Simulation summary

[r²SCAN] TiSi [Pnma], cleavage on the (100) plane, FeB-type structure, axes b < c < a, cut between atomic planes 0.96 Å apart, with Ti outermost on both sides (remark: r2SCAN probably overstates the clean faces' magnetism): traction at a rigid opening displacement of 1.05 Å = 27.4 GPa, traction at a rigid opening displacement of 1.4 Å = 21.1 GPa, traction at a rigid opening displacement of 1.9 Å = 11.3 GPa, traction at a rigid opening displacement of 2.6 Å = 5.62 GPa, traction at a rigid opening displacement of 3.6 Å = 2.02 GPa